[DFT-r2SCAN] SrAuIn₆ (P4/mmm): plasma frequency = 5.06 eV, rms Fermi velocity = 9.71 ×10⁵ m/s, resistivity times mean free path = 19.4 ×10⁻¹⁶ Ω m², lowest plasma frequency = 3.96 eV, highest plasma frequency = 5.53 eV, resistivity times mean free path along best axis = 16.6 ×10⁻¹⁶ Ω m²
[DFT-r2SCAN] Y₂AgC (P2₁/m): resistivity times mean free path along worst axis = 32.3 ×10⁻¹⁶ Ω m², spin polarisation of current = 27 %
[DFT-r2SCAN] BaSrBiSbO₆ (R3): mean Bader basin volume (Ba) = 22.7 Å³, mean Bader basin volume (Sr) = 17.6 Å³, mean Bader basin volume (Bi) = 16.7 Å³, mean Bader basin volume (Sb) = 9.0 Å³, mean Bader basin volume (O) = 14.5 Å³
[DFT-r2SCAN] HfZr9Al2 (P4/mmm) (remark: metallic, and in good metals electrons carry most of the heat): bulk over shear modulus = 1.99, longitudinal sound speed = 4.92 km/s, transverse sound speed = 2.70 km/s, mean sound speed = 3.01 km/s, Debye temperature = 321 K, minimum lattice thermal conductivity = 0.74 W/(m K)
[r²SCAN+SOC] La₃AcO₄Cl₄ (Pmm2): valence spin splitting = 58 meV, conduction spin splitting = 0.00 meV
[r²SCAN+U] NiGeF6 (P-31c): magnetic moment = 0.0 μB/atom
[r²SCAN+rVV10] Ba₃Zn (Cmcm): field gradient Vzz (Zn) = -1.94 ×10²¹ V/m², field gradient's asymmetry (Zn) = 0.62, quadrupole coupling size (Zn) = 5.72 MHz, highest NQR line (Zn) = 1.61 MHz
[DFT-r2SCAN] K₄PbF₆ (R3̄c): elastic constant (C11) = 30.6 GPa, elastic constant (C12) = 23.1 GPa, elastic constant (C13) = 17.9 GPa, elastic constant (C33) = 59.4 GPa, elastic constant (C44) = 13.8 GPa, elastic constant (C14) = 3.8 GPa